Ti2Ir3Rh3 [P-6m2], neutral Ir-on-Rh antisite, 24-atom cell, from the pure elements
functional: PBEsol
defect formation energy: -0.07 eV

Mg6CrNiO8 [P4/mmm], Ni(Mg)^{0} center (site 2 of 3), 32-atom supercell, referenced to the pure elements
functional: r²SCAN
defect formation energy: 3.57 eV

Sn5C3Ge2 [P3m1], Vac(Sn)^{0} center (site 1 of 5), 30-atom supercell, referenced to the pure elements
functional: optB88-vdW
remark: doubtful: it includes the strain energy of another functional's geometry
defect formation energy: 3.38 eV

TiMo5PtAl [Pmm2], Ti(Al)^{0} center, 32-atom supercell, referenced to the pure elements
functional: PBEsol
defect formation energy: 0.39 eV

Ca5NbN4F2 [Amm2], Vac(Ca)^{0} center (4-fold site), 36-atom supercell, referenced to the pure elements
functional: HSE06
remark: doubtful: it includes the strain energy of another functional's geometry
defect formation energy: 0.42 eV

CuIn2S2Se2 [C2], neutral Se vacancy, 35-atom cell, from the pure elements
functional: PBEsol
defect formation energy: 0.93 eV

Ba3Sr3Ca8 [P-1], Vac(Sr)^{0} center (next to 4 Ba, 6 Ca and 2 Sr), 28-atom supercell, referenced to the pure elements
functional: HSE06
remark: doubtful: it includes the strain energy of another functional's geometry
defect formation energy: 0.77 eV

In6P2As3Sb [P2/m], Vac(As)^{0} center (site 1 of 2), 24-atom supercell, referenced to the pure elements
functional: r²SCAN
defect formation energy: 0.71 eV

Ag12Zn3Ga [P4/mmm], Vac(Ag)^{0} center (site 5 of 5), 32-atom supercell, referenced to the pure elements
functional: r²SCAN
defect formation energy: 0.55 eV

BaSi2 [P4332], Vac(Si)^{0} center, supercell of 48 atoms, under barium-rich conditions
functional: PBEsol
defect formation energy: 0.41 eV

La2Pd3InSi4 [P-4m2], Vac(Si)^{0} center (site 3 of 3), 30-atom supercell, referenced to the pure elements
functional: PBEsol
defect formation energy: 1.50 eV

ordered LaRh2Ge1.5Si0.5 [P-4m2], Vac(La)^{0} center, 30-atom supercell, referenced to the pure elements
functional: SOGGA
remark: doubtful: it includes the strain energy of another functional's geometry
defect formation energy: 4.95 eV

W2OF8 [C2/m], neutral F vacancy (site 3 of 3), 33-atom cell, from the pure elements
functional: rVV10
defect formation energy: 4.70 eV

ordered Cs0.5Rb0.5S [Imm2], Vac(Rb)^{0} center, 32-atom supercell, referenced to the pure elements
functional: LDA
remark: doubtful: it includes the strain energy of another functional's geometry
defect formation energy: 2.62 eV

NbW5Mo2 [C2/m], Nb(W)^{0} center (next to 2 Nb and 6 W), 24-atom supercell, referenced to the pure elements
functional: GAM
remark: doubtful: it includes the strain energy of another functional's geometry
defect formation energy: -0.07 eV

Ba2Au3Sn4Ge [P-4m2], neutral Sn vacancy (site 1 of 3), 30-atom cell, from the pure elements
functional: HSE06
remark: doubtful: it includes the strain energy of another functional's geometry
defect formation energy: 0.95 eV